Computed values

[BEEF-vdW] Bi4As3 (R-3m), Sb substituting for Bi (3-fold site), 1 in 16 (remark: doubtful: it includes the strain energy of another functional's geometry): substitution energy = -0.22 eV
[OFR2] Nb3Au2 (I4/mmm), substitutional As impurity at the Au site (As_Au), 1 in every 10 substituted (remark: doubtful: it includes the strain energy of another functional's geometry): substitution energy = 0.05 eV
[DFT (r2SCAN)] SrHfP2 (R3m), substitutional Te impurity at the P site (Te_P) (6-fold site), 1 in every 14 substituted: substitution energy = 0.33 eV
[optB88-vdW] L12 TiPd3 (Pm-3m), Au substituting for Ti, 1 in 8 (remark: doubtful: it includes the strain energy of another functional's geometry): substitution energy = 1.58 eV
[hybrid DFT (HSE06)] SrLaNiO4 (Cmcm), Y substituting for La, 1 in 4 (remark: doubtful): substitution energy = -2.43 eV
[BEEF-vdW] Ca2RhIr3Sn4 (C222), substitutional As impurity at the Sn site (As_Sn) (site 2 of 3), 1 in every 12 substituted (remark: doubtful: it includes the strain energy of another functional's geometry): substitution energy = 0.02 eV
[DFT (r2SCAN)] AgInGa5 (P4/mmm), substitutional Pd impurity at the Ag site (Pd_Ag), 1 in every 8 substituted: substitution energy = -1.30 eV
[DFT (PBEsol)] VW5Mo6 (Immm), substitutional Pb impurity at the Mo site (Pb_Mo) (next to 2 V and 6 W), 1 in every 12 substituted (remark: doubtful: it relaxed to a cell whose proportions differ from the given one's by over 8%): substitution energy = 3.03 eV